* MnSbS2Br (C2/m), spins ferromagnetic: HSE06 largest spin moment on one atom 4.501 μB
* MgZnMn3O8 (P63mc): r2SCAN largest spin moment on one atom 2.910 μB
* ordered EuS₀.₅Te₀.₅ (P4/mmm): HSE06 largest spin moment on one atom 6.722 μB
* Fe₂PdZn (P4/mmm): rVV10 (remark: not the ground state) largest spin moment on one atom 2.691 μB
* K₂ReCl₃Br₃ (R3m), [0001]–[11̄00] shear strain: +4.5%: HSE06@PBE largest spin moment on one atom 2.204 μB
* NaLiNi₂O₄ (C2/m), biaxially strained by +2% in the (001) plane, cell otherwise fixed: PBE largest spin moment on one atom 0.730 μB, energy relative to the unstrained cell 6.428 meV/atom, mean in-plane stress, positive in tension 5.463 GPa
* CsHgVF₆ (Imma): r2SCAN largest spin moment on one atom 1.800 μB
* Cr₂SbTe (P6̄m2): HSE06 largest spin moment on one atom 3.672 μB